Simulation summary

ScZr3Fe8 (R3m) by DFT (r2SCAN) => total magnetic moment per atom 1.17 μB/atom
La5Ge3 (lanthanum germanide) (P63/mcm) by r²SCAN+rVV10 => D_calc 6.27 g cm⁻³, formation energy with respect to competing phases 38 meV atom⁻¹, cohesive energy E_c 4.98 eV/atom, total density of states (TDOS) at E_F 0.68 per eV per atom
cuprite-type palladium(I) oxide by DFT (r2SCAN) => heat of formation -0.25 eV/atom
Ca2Al3O6 (calcium aluminum oxide) (I-43m) by DFT (r2SCAN) => heat of formation -3.16 eV/atom
BaMg2Bi2 intermetallic (P-3m1), temperature: 300, bands: hse06, carriers: electrons, doping: 19 by AMSET (r²SCAN's bands fitted to HSE06's, with spin-orbit coupling) => Seebeck coefficient calculated with AMSET at 300 K and an electron concentration of 10¹⁹ cm⁻³ -109 μV/K, n-type PF_max at 300 K calculated with AMSET 19.2 μW/(cm K²), ZT at optimal n-type doping (T = 300 K, assumed κ_L) 0.24
Ca2YN2 (calcium yttrium nitride) (P-3m1) by optB86b-vdW => D_calc 3.36 g cm⁻³, formation energy with respect to competing phases 12 meV atom⁻¹, total density of states (TDOS) at E_F 0.17 per eV per atom
MgZnGa intermetallic (P4/nmm) by DFT (PBEsol) => heat of formation -0.12 eV/atom
InAlS2 (indium aluminum sulfide) (C2/c) by DFT (r2SCAN) => D_calc 3.45 g cm⁻³, formation energy with respect to competing phases 52 meV atom⁻¹, cohesive energy E_c 3.93 eV/atom